Computed values

crystal, symmetry, system, method, remark, result
BH₂ on Mo(110), -, -, rev-vdW-DF2, this method missed its lab check, formation energy with BH₃(g) and H₂(g) as reference states -2.46 eV
H-covered Ge(111), -, "reaction SnH4(g) + H* → SnH3* + H2(g) (exchange with a surface group; the two bonds swap partners) at a surface Ge atom, 1.25 nm² cell", r2SCAN+rVV10, not checked against measurements, "E_ads before reaction (negative = bound) -0.15 eV; reaction energy ΔE, separated reactants → separated products, at the most favorable site found -0.67 eV"
isolated Ca atom on a suspended pristine 1H-WS₂ monolayer, -, "relaxed adsorbed position, 81 atoms per periodic cell of the sheet", HSE06+rVV10 on r2SCAN+rVV10 geometries, the spin state depends on the k-mesh, HOMO energy relative to the vacuum level on the atom's side -3.68 eV; E_LUMO − E_vac (atom side) -3.43 eV
hydroxylated m-HfO₂(1̄11) with 2.3 terminal and 2.3 bridging OH groups per nm², -, "reaction O-H* + SiH3(NSi2H6) → O-SiH3* + disilazane (first ligand exchange), lateral cell area of 1.31 nm²", RPBE//r2SCAN+rVV10, r2SCAN+rVV10 missed its lab check on barriers; other bonds change too, "ΔE‡ measured from the infinitely separated reactants 0.77 eV; Ea,rev (from adsorbed products) 0.40 eV; overall activation energy, largest rise from any state to a later one, with desorption included 0.77 eV"
"cleavage of hydrogen from surface-bound CH₂CHCHC, with CHCHCHC and H both staying adsorbed, on θ-CuAl₂(001) terminated by aluminum", -, -, rev-vdW-DF2, not checked against measurements, "energy change of the surface reaction, each species adsorbed on its own 0.67 eV"
H atom elimination from GeH₂F₂ upon gas-phase electron capture to leave the GeHF₂⁻ anion, -, -, CCSD(T)//ωB97X-D3(BJ), not checked against measurements, thermodynamic threshold energy at 0 K 0.99 eV
splitting of surface-bound BO into adsorbed boron and oxygen atoms on Rh(111), -, -, harmonic transition-state theory on RPBE//rev-vdW-DF2, -, "base-10 logarithm of the forward reaction rate constant in s⁻¹ at 200 °C -15.2; base-10 logarithm of the forward reaction rate constant in s⁻¹ at 300 °C -10.5; base-10 logarithm of the forward reaction rate constant in s⁻¹ at 400 °C -7.3; 300 °C reverse rate constant per site at unit coverages, log10(k/s⁻¹) 3.0"
Al₃Ni, Pnma, 0.2 at% Al above stoichiometry, RPBE + transition-state theory with r2SCAN vibrations, the same calculation in r2SCAN missed its lab check on diffusion in compounds; leaves out a mechanism that could be faster; a lower path may exist, "Arrhenius activation energy of the c-axis mass-transport diffusion coefficient of Al (not the tracer coefficient) at 300 °C 2.04 eV; base-10 logarithm of the net-transport diffusion coefficient of aluminum along [001], as distinct from its tracer value, in cm²/s at 100 °C -27.6; base-10 logarithm of the net-transport diffusion coefficient of aluminum along [001], as distinct from its tracer value, in cm²/s at 300 °C -18.0; base-10 logarithm of the net-transport diffusion coefficient of aluminum along [001], as distinct from its tracer value, in cm²/s at 400 °C -15.3"
gas-phase reaction SbH2Br → SbH + HBr, -, -, transition-state theory on ωB97M(2)//PBE0-D3(BJ), not checked against measurements; the products need a change of spin, log10[k∞(200 °C)/s⁻¹] -10.3; log10[k∞(300 °C)/s⁻¹] -6.0; log10[k∞(400 °C)/s⁻¹] -3.1
SiC, P6₃mc, "single Shockley stacking fault (1SSF) (4,2) on the (0001) plane, 6H polytype, Zhdanov symbol read towards the Si-terminated face, in-plane biaxial strain of −2% (compressive)", LDA on r2SCAN geometries, -, "electron potential-energy step across the fault, towards the cation face 0.000 eV"
one Ga atom on free-standing monolayer 1H-TaS2 with one Ta vacancy, -, -, r2SCAN+rVV10 on rev-vdW-DF2 geometries, "not checked against measurements; noisy, as this method makes the sheet falsely magnetic", "out-of-plane migration barrier through the layer, starting at the deepest site 2.63 eV"
wurtzite AlN in which Mg replaces 6.25% of the cations and 2.08% of the N sites are left vacant for charge compensation, -, "single-domain, fully relaxed Al₄₅Mg₃N₄₇ supercell, one special quasi-random structure", LDA, not checked against measurements, elastic stiffness C11 360 GPa; elastic stiffness C12 137 GPa; elastic stiffness C13 110 GPa; elastic stiffness C33 324 GPa; elastic stiffness C44 105 GPa
the reaction CH3NC(CH3)(O)NCH3* → Me-amd* + O* on Ru(0001), -, "Me-amd: N,N'-dimethylacetamidinate", rev-vdW-DF2, -, "breaking C-O bond distance at the TS 1.61 Å; abs(ν_imag) at the TS, rigid slab 201 cm-1; q_Bader(ads) at the TS -1.08 e; ZPE difference between transition state and initial state -0.03 eV"
quartz (SiO₂), P3₂21, "As_Si-C_O associate, charge 0, spin 1/2, about C1 symmetry, nucleus: Si with 4 O at 1.60 to 1.64 Å, 2.81 Å from the atom with the most spin", DD-PBE0 on HSE06 geometries, -, atomic spin population (Voronoi partitioning) 0.013 electrons
"surface reaction CH₂NCH_ads → CH₂N_ads + CH_ads on tetragonal WSi₂(112), Si termination", -, -, harmonic transition-state theory on RPBE//rev-vdW-DF2, "the surface itself rearranges; the barrier may be too low, as DFT didn't follow the whole path", "300 °C reverse rate constant per site at unit coverages, log10(k/s⁻¹) -6.6"
NiSi₂, Fm3̄m, "isolated 1.24 nm thick (111) slab, 12 atomic layers thick, terminated on each side by Si 0.78 Å above the next Ni plane before relaxation, ordered top-side H adsorption at 8×10¹⁴ atoms/cm², [12̄1] transport at 300 K", RPBE on rescaled r2SCAN geometries, not checked against measurements, ballistic conductance per unit width at E − EF = -0.2 eV 8.23 G₀/nm; ballistic conductance per unit width at E − EF = -0.1 eV 7.83 G₀/nm; ballistic conductance per unit width at E − EF = +0.1 eV 8.67 G₀/nm; ballistic conductance per unit width at E − EF = +0.2 eV 8.96 G₀/nm